Computed values

Calculations on Nb in Fddd (-0.75% biaxial strain in the (010) plane) with EAM (force field) (remark: without LO-TO splitting) yield a highest Γ-point phonon frequency of 187 1/cm.
With LDA, we obtain for SrAg2S2 in P-3m1 a CBM effective mass of 0.13 m_0.
Calculations on As2SSe2 in R-3m (+1.5% biaxial strain in the (0001) plane) with CHGNet 0.3.0+D3(BJ) (machine-learned potential) yield a V/N of 21.7 Å³ per atom.
Calculations on WSnO4 in Pnna (+0.5% biaxial strain in the (001) plane) with HSE06 yield a longest Sn bond length in the first coordination shell of 2.386 Å and a strain perpendicular to the (001) plane of -0.375 %.
Calculations on SnGe3S8 in C2/m with r²SCAN+D3(BJ) (remark: doubtful) yield a CBM effective mass of 0.43 m_0.
Calculations on ZnBiI in Cmcm (-0.8% uniaxial strain along [001]) with HSE06+D3(BJ) yield a calculated Eg of 0.62 eV.
Calculations on Sr2AlFeO6 in Fm-3m with BEEF-vdW (remark: not the ground state) yield a total magnetic moment per atom of 0.31 Bohr magnetons per atom.
Calculations on CaAuZn2Si in I4mm (-1.2% uniaxial strain along [100]) with HISS (remark: without LO-TO splitting) yield a highest Γ-point phonon frequency of 342 1/cm.
Calculations on Nb2VCN2 in Amm2 with HISS yield a V/N of 10.0 Å³ per atom.
Calculations on FrRbSe2S2 in C2/m with PBEsol yield a density of states within about 0.4 eV of the Fermi energy of 0.459 states/eV per atom and an ω_max(Γ) of the simulation cell of 387.0 1/cm.
Calculations on ordered Ta0.75Nb0.25SbO in P1 with MACE-MPA-0 (machine-learned potential) yield an incompressibility of 81 GPa.
With r²SCAN+D3(BJ)-ATM, we obtain for YScCu2O2Te2 in P4mm (remark: doubtful) a hole effective mass (harmonic mean over directions) of 0.470 m_0.
Calculations on Ru2C in Pnnm (on the lattice of Co2C) with HISS yield a calculated Eg of 0.00 eV.
Calculations on RbCrS2 in R3m with optB86b-vdW+U yield a total magnetic moment per atom of 0.75 Bohr magnetons per atom.
Calculations on BaCu3O4 in Cmmm with sX-LDA (remark: doubtful) yield a total magnetic moment per atom of 0.12 Bohr magnetons per atom.
Calculations on BeZn3S4 in P-43m with PBEsol yield a lowest optical-branch frequency at the BZ center (negative for an imaginary mode) of 92.35 1/cm, an orientationally averaged electronic relative permittivity εr,∞ of 5.909, a static refractive index n(0) averaged over directions of 2.431 and a ne − no of 0.000.